DFT results

[r2SCAN ΔSCF on r2SCAN+rVV10 geometries] monoclinic HfO2(-111) hydroxylated to 2.3 bridged and 2.3 terminal OH groups/nm², surface Hf atom (bonded to 6 O, and to Cl of the adsorbate; 1.5 Å below the adsorbate-free surface's top heavy atom; one of 2 alike) beside reacted SiMeCl3 (split into CH3Cl2Si (on Hf and O) and Cl (on Hf)), surface coverage 0.76 nm⁻² (remark: its lab check passed, but had no case like this; other products may be lower; less sure for a transition metal in a compound): XPS chemical shift of Hf 4f7/2 from the substrate component = 0.09 eV, ΔBE_initial(Hf 4f7/2) vs. substrate peak = 0.00 eV, ΔBE_final(Hf 4f7/2) vs. substrate peak = 0.09 eV
[RPBE] PH3 adsorbed on bare Au(111), coverage 0.86 per nm², intact (remark: the same calculation in r2SCAN+rVV10 missed its lab check; the real surface's reconstruction is left out): binding energy to the surface (negative if bound) = -0.29 eV
[HSE] an O vacancy near the interface of ZrO2/SiO2 on Si(001), 0.8 Å into the amorphous SiO2 from interface 3, the second interface of SiO2 with ZrO2, at a site bonded to 1 Si + 2 Zr (remark: one site in one model; a metastable level; a nearby site is lower; a lower state of another sort isn't counted; this method missed its lab check; includes rebonding): ΔQ between the relaxed geometries of charge states +1 and 0 = 10.1 amu^½ Å
[HISS] threefold-coordinated Si atom with one dangling bond and three Si neighbours, near the interface between HfO2 and Si(001), 0.7 Å into the Si from interface 2, the lower (001) face of Si against HfO2, total charge 0, reaction: Si-H → H in one of that atom's back bonds (remark: one path at one site in one model; the products have a lower arrangement; the same calculation in HSE06 missed its lab check): backward barrier = 0.09 eV, reaction energy, ΔE = 1.33 eV
[HSE] quartz (SiO2) (P3221, No. 154), defect pair of sulfur on the oxygen site and carbon on the silicon site, q = +1, S = 1/2, approximately C1 symmetry: spin population summed over all C atoms = 0.00 electrons, spin population summed over all O atoms = 0.12 electrons, spin population summed over all S atoms = 0.88 electrons, spin population summed over all Si atoms = 0.01 electrons
[r2SCAN+rVV10] β-Si3N4(0001) surface with 6.0 NH2/nm² and 6.0 NH/nm², reaction N-SiH(NMe2)2* + NH2 → N-SiH(NMe2)(NMeCH2)* + NH3 (hydrogen abstraction by a radical; following N-H* + SiH(NMe2)3 → N-SiH(NMe2)2* + HNMe2; the grafted Si is bonded to one NH of the surface), simulation cell of area 1.50 nm² (remark: not checked against measurements): ΔE from infinitely separated reactants to infinitely separated products = -0.75 eV, ΔE (separated reactants → adsorbed products, before desorption) = -0.94 eV, energy of desorption of the volatile reaction product = 0.20 eV
[r2SCAN ΔSCF on r2SCAN+rVV10 geometries] Al2O3(0001) (α phase, hydroxylated, terminal OH: 5.1 nm⁻², bridging OH: 5.1 nm⁻²), surface Al atom (bonded to 4 O, and to O of the adsorbate; 1.6 Å below the adsorbate-free surface's top heavy atom) beside intact adsorbed acetic acid, surface coverage 0.73 nm⁻² (remark: a bond of the surface opens): XPS chemical shift of Al 2p3/2 from the substrate component = 0.71 eV, ΔBE_initial(Al 2p3/2) vs. substrate peak = 0.36 eV, ΔBE_final(Al 2p3/2) vs. substrate peak = 0.35 eV
[RPBE on rescaled r2SCAN geometries] TaSi2 (P6222, No. 180), S trapped at a vacancy of Si, S coordination: 5 Ta + 7 Si, incl. E_f of the Si vacancy, μ_S from S2(g), μ_Si from elemental Si (remark: not checked against measurements): solution energy without ZPE correction = 0.69 eV, solution energy including r2SCAN zero-point energy = 0.72 eV